DFT results

HSE06 on r2SCAN geometries run on amorphous In-Ga-Zn oxide (In:Ga:Zn = 3:1:2), O atom (bonded to 1 In, 1 Ga and 1 Zn at 1.89 to 2.10 Å) (the lower in coupling of 2 such), defect-free, quenched sample 5 (remark: such values missed their lab check; a learned potential made the glass) finished: quadrupole coupling C_Q of ¹⁷O = -4.48 MHz
ωB97M-V/SMD//B3LYP-D4 run on Si–H bond-breaking reaction of the model silicon cluster SiH₂(SiH₃)-H with OH⁻ in water, 3 further explicit waters, etchant at 1 mol/L, associative path (remark: this method missed its lab check; in ωB97M-V/SMD it lies below a neighboring minimum, so is no barrier from that side) finished: Gibbs energy of the third transition state relative to the separated reactants (H transfer, 25 °C) = 51.9 kJ/mol
optB88-vdW//r2SCAN+rVV10 run on bare amorphous HfO2, reaction Hf(NEtMe)4 → Hf(NEtMe)3* + NEtMe* (Hf(NEtMe)4 = tetrakis(ethylmethylamido)hafnium), 1.19 nm² cell (remark: not checked against measurements; one patch of a glass that a learned potential made) finished: reaction energy (from the separated reactants to the adsorbed products, with the surface annealed) = -4.36 eV
optB88-vdW//r2SCAN+rVV10 run on model native oxide of Mo: a-MoO₃, 4.1 OH nm⁻², reaction O-H* + MoCl5 → O-MoCl4* + HCl at a full inhibitor layer of ethanol (bound by EtOH + OH* → C2H5O* + H2O; 3.4 per nm²), less one molecule per cell,, 1.46 nm² cell (remark: not checked against measurements; one patch of a glass that a learned potential made) finished: reaction energy (from the separated reactants to the adsorbed products) = -1.12 eV
harmonic transition-state theory on optB88-vdW//rev-vdW-DF2 run on step in which adsorbed N₂H₄ and adsorbed Br react to give adsorbed NH₂NH and adsorbed HBr on N/Ti-terminated TiN(100) (remark: the same calculation in rev-vdW-DF2 missed its lab check on barriers; freeing the products takes more than this barrier; a lower minimum lies just before the saddle; only an estimate, as no saddle converged; a reactant or product has no intact minimum) finished: log10 of the forward rate constant in s⁻¹ (200 °C, per site at unit coverages) = -0.3, log10 of the forward rate constant in s⁻¹ (300 °C, per site at unit coverages) = 2.3, log10 of the forward rate constant in s⁻¹ (400 °C, per site at unit coverages) = 4.1
r2SCAN on r2SCAN+rVV10 geometries run on clean Ru(0001) surface, surface Ru atom (bonded to 9 Ru, and to N of the adsorbate; 0.1 Å above the adsorbate-free surface's top heavy atom) beside intact adsorbed HNMe2, coverage 0.99 per nm² finished: Bader charge of Ru (ground state) = 0.10 e, Bader charge of Ru (with the core hole, counting its charge) = -0.18 e
HSE run on cubic dysprosium(III) oxide, Cl interstitial finished: distance from the Cl atom to its nearest neighbour, O (charge +1) = 1.81 Å
r²SCAN run on D022 Ni₃Ta (I4/mmm) (remark: not checked against measurements) finished: electron-phonon coupling constant λ = 0.159, transport electron-phonon coupling constant λ_tr (along a) = 0.165, transport electron-phonon coupling constant λ_tr (along c) = 0.173, logarithmic average phonon energy ω_log = 19.7 meV
ωB97M-V//ωB97X-D3(BJ) run on gaseous Ta(SH)5, name: pentakis(sulfanyl)tantalum finished: change in the cation's energy on relaxing from the neutral's geometry = -0.97 eV, change in the anion's energy on relaxing from the neutral's geometry = -0.42 eV
r2SCAN+rVV10//rev-vdW-DF2 run on SiH2Cl adsorbed on Si-terminated NbSi2(10-12) precovered with 5.2 I per nm², 1.53 nm² cell (remark: the same calculation in rev-vdW-DF2 missed its lab check on clean surfaces) finished: formation energy (against SiH4(g), HCl(g) and H2(g)) = -1.44 eV, change in adsorption energy from the clean surface (positive if weaker) = 0.40 eV
HSE06 on r2SCAN+rVV10 geometries run on rutile cell of 8 TiO₂ formula units with 1 Ti replaced with Y and 1 H inserted interstitially, lowest arrangement found, stress-free, space group P1 (remark: not checked against measurements) finished: calculated band gap = 3.79 eV
HSE run on H_O in the Ru(0001)/a-Al₂O₃/Ru(0001) stack, 1.1 Å from the electrode's outer plane at interface 1, at a site bonded to 2 Al + 1 Ru, 10.5×10¹³ per cm² (remark: one site in one model; the defect moves or rebonds away from this site; run without spin) finished: number of Bader electrons that the electrode gains from the defect = 0.93, Bader charge of the H atom = -0.30 e
HSE06 (partly with r2SCAN force constants) + T-matrix and Boltzmann transport run on ZnInGaO4 (R3m), Sc on In's site, ordered model, neutral, averaged over directions (remark: the same calculation in r2SCAN missed its lab check; the real, disordered material conducts heat much less well) finished: threshold defect concentration (lowering the lattice thermal conductivity at 300 K by 10%) = 2.2e+20 cm⁻³
r²SCAN run on metallic rhodium (Fm-3m), B at a vacancy trap site, B next to 5 Rh, including the vacancy's formation, B taken from B2H6 with release of H2 (remark: not checked against measurements) finished: solution energy (without zero-point energy) = 1.13 eV, solution energy (with zero-point energy) = 0.77 eV
HSE06 on r2SCAN geometries run on amorphous In-Ga-Zn oxide (In:Ga:Zn = 2:1:1), In atom (bonded to 5 O; 3.45 Å from the defect) at interstitial H (charge -1; as H on metal; nearest metals In at 1.8 Å, Ga at 2.4 Å, In at 2.6 Å, In at 3.2 Å and Zn at 3.4 Å) (remark: such values missed their lab check, which had only other elements; a learned potential made the glass; usually not the lowest form at this charge; includes a lasting rearrangement of the glass) finished: quadrupole coupling C_Q of ¹¹⁵In = -148 MHz
r²SCAN run on Si dangling bond (backed by two Ge and one Si) with As in place of the Si near the interface of HfO2/SiO2 on Si0.75Ge0.25(001) strained to Si, 0.6 Å into the Si0.75Ge0.25 from interface 4, the lower (001) face of Si0.75Ge0.25 against SiO2 (remark: one site in one model; not checked against measurements) finished: passivation reaction energy (negative if exothermic) exchanging atoms with grey As and Si (Fermi level at mid-gap of Si0.75Ge0.25) = -1.46 eV
HSE06 (relaxed in HSE06) run on nitrogen incorporated in place of oxygen in an amorphous In-Ga-O network (In-to-Ga ratio of 2 to 1), at an O site originally bonded to Ga at 1.90 Å, In at 2.14 Å, In at 2.20 Å, In at 2.43 Å (remark: a learned potential made the glass; not checked against measurements, and a related check on crystals missed; one site in one model) finished: transition level below conduction band (+1/0) = 0.51 eV, transition level below conduction band (0/-1) = 0.80 eV, transition level above valence band (+1/-1) = 1.89 eV, transition level above valence band (+1/0) = 2.04 eV, transition level above valence band (0/-1) = 1.75 eV
PBE0-D3(BJ)//ωB97X-D3(BJ) run on the gas-phase dissociative electron attachment e⁻ + SiF4(NMe3) → SiF3(NMe3)⁻ (as loosely held pieces) + F (remark: not checked against measurements) finished: thermochemical threshold energy at 0 K = 4.71 eV
r2SCAN+rVV10 run on α-cristobalite SiO2(101) with 4.9 single silanols per nm², band of the twist of SiH2 bonded to I and O (mixed with the rock of SiH2 bonded to I and O; one mode per cell) at the reacting site after the step O-H* + SiH2I2 → O-SiH2I* + HI, 1.6 nm² cell (remark: not checked against measurements; the product may have lower forms) finished: infrared intensity (per cell, field normal to the surface) = 9.2 km/mol
LAK on r2SCAN geometries run on amorphous In-Zn oxide (In:Zn = 2:1), In atom (neighbours O at 2.13, 2.16, 2.18, 2.27, 2.28 and 2.31 Å; nearest metal Zn at 3.08 Å; 5.89 Å from the defect) at an O vacancy (charge +1; the missing O was bonded to 2 In and 1 Zn; nearest metals Zn at 2.0 Å, In at 2.0 Å, In at 2.0 Å, In at 3.6 Å and Zn at 3.6 Å) (remark: not checked against measurements; a learned potential made the glass; the structure isn't a minimum in HSE06; it may ionize in a larger cell; the isotropic part lacks core polarization; this form is never the stable one in HSE06) finished: isotropic ¹¹⁵In hyperfine coupling = 41.5 MHz, principal ¹¹⁵In hyperfine value (smallest in size) = 39.6 MHz, principal ¹¹⁵In hyperfine value (middle in size) = 39.9 MHz, principal ¹¹⁵In hyperfine value (largest in size) = 45.1 MHz
r2SCAN+rVV10 run on atomic O adsorbed on bare cubic TaN(100), distorted, coverage 0.65 per nm² (remark: this method missed its lab check; a lower magnetic state wasn't used; distant slab atoms move, so it may depend on the cell's size; the thin slab distorts; the surface is metastable, as it has a lower form; a bond of the surface opens) finished: adsorption energy (negative if bound) = -7.19 eV, adsorption energy (against half a free O2 molecule) = -4.36 eV
HSE06-D3(BJ)//r2SCAN+rVV10 run on clean (101) surface of anatase TiO₂, etch step CCl4(g) → CCl3 (near the surface, with no covalent bond to it) + Cl (on 1 Ti), where the CCl3 is held as a cation (CCl4 breaking its C-Cl bond), 1.16 nm² cell (remark: not checked against measurements; the saddle may be that of another motion) finished: activation barrier (from the adsorbed state) = 1.43 eV, transition-state energy (relative to the separated reactants) = 0.76 eV, reverse barrier = 0.16 eV, overall barrier (largest rise from any state to a later one) = 1.43 eV
DLPNO-CCSD(T)/CBS//B3LYP-D4 plus ωB97M-V/SMD solvation run on aqueous cleavage of the Al-N bond of [Al(OH)3-NH2]⁻ (a cluster model of AlN in an alkali) by HF with H3O⁺, 3 further explicit waters, etchant at 1 mol/L, its parts already together, a path on which the metal first binds the new group (remark: this method missed its lab check; the change with temperature is unreliable; the metal has fewer neighbors than in many solids, so may react far more easily than its film; the metal may hold too few waters; ωB97M-V's barriers on metals are below measured ones) finished: log10 of the Eyring rate per bond in s⁻¹ (80 °C, 1 mol/L of preassociated etchant) = 8.6
PBE0-D3(BJ)//ωB97X-D3(BJ) run on electron-induced dipolar dissociation of gaseous GeH(NH₂) into GeH⁺ and NH₂⁻ (remark: not checked against measurements) finished: thermochemical threshold energy at 0 K = 10.99 eV
r2SCAN+rVV10 run on freestanding (10-10)-oriented film of wurtzite ZnO (P63mc, 8 cation layers thick), bare (remark: not checked against measurements) finished: polar displacement in the film's middle as a share of the bulk's (along the bulk's direction) = 100 %, polar displacement of the cations relative to the anions in the film's middle (in-plane magnitude) = 0.627 Å, polar displacement of the cations relative to the anions in the film's middle (out-of-plane magnitude) = 0.000 Å
ωB97M(2)//PBE0-D3(BJ) run on gas-phase reaction GaCl2(OtBu) → GaCl2(OH) + Me2C=CH2 (remark: not checked against measurements) finished: activation enthalpy at 298 K (one step) = 225.9 kJ/mol
HISS run on C3≡Si• dangling bond near the SiO₂/4H-SiC(1-100) interface, 0.2 Å into the 4H-SiC from interface 1, total charge 0, reaction: Si• + H2 → Si-H + H (remark: one path at one site in one model; a doubtful saddle; no saddle lies above both ends; the same calculation in HSE06 missed its lab check) finished: forward barrier = 0.91 eV
ωB97X-D3(BJ) run on gaseous GeCl3(dmp), name: trichloro(3-dimethylaminopropyl)germane finished: shortest Ge-Cl distance (center to ligand) = 2.134 Å, longest Ge-Cl distance (center to ligand) = 2.167 Å, Ge-C distance (center to ligand) = 1.939 Å, Ge-N distance = 2.878 Å, smallest C-Ge-Cl angle = 102 degrees, largest C-Ge-Cl angle = 119 degrees
r2SCAN+rVV10 run on ZrO₂ in the tetragonal P42/nmc structure with Dy replacing 18.8% of the cations, charge-balanced by vacancies on 4.69% of the O sites, stress-free, one quasi-random Zr26Dy6O61 cell (remark: nearer to cubic than to tetragonal) finished: mean Born effective charge of Dy = 4.00 e, mean Born effective charge of Zr = 5.36 e, mean Born effective charge of O = -2.68 e
HSE06 at r2SCAN's lattice run on wurtzite gallium(III) nitride, vacancy-F pair (V_Ga–F_N), charge -1, Cs symmetry finished: mean distance from F to 3 Ga neighbours (for the defect's F, 72-site cell, one k-point) = 2.089 Å
r2SCAN + Kubo-Greenwood on PBEsol geometries run on amorphous Rh2Si, melt-quenched, atoms at rest (remark: this method missed its lab check on glasses; a learned potential made the glass) finished: residual resistivity = 144 μΩ cm
r2SCAN+rVV10//rev-vdW-DF2 run on the reaction MoO2* → MoO* + O* on Si-terminated tetragonal MoSi2(112) precovered with 16.9 Si per nm², 1.24 nm² cell (remark: the same calculation in rev-vdW-DF2 missed its lab check on clean surfaces' barriers; the layer has a lower arrangement that the search missed; the barrier may be far too high, as the path may not begin at the reactant's lowest pose; the surface itself rearranges; counts from the reactant's rearranged layer; the clean surface was searched harder than the layer; no saddle was found on the path) finished: energy of the proposed path's top less that on the clean surface, both relative to the gas = -0.24 eV